Computed values

Crystal; System; Theory; Remark; Adlayer penetration energy, referenced to the gas-phase molecule [eV]
Co(CO)3(NO)/CoAl(110) adsorption system (Al/Co-terminated, 4.4 CH3/nm² preadsorbed); 0.91 nm² surface supercell; RPBE//rev-vdW-DF2; a rough estimate, and no saddle; 1.78
Al(CH3)3 on N(CH3)2/Mo(110) at a precoverage of 4.5 N(CH3)2/nm²; 1.12 nm² surface supercell; optB88-vdW//rev-vdW-DF2; a rough estimate, and no saddle; 0.63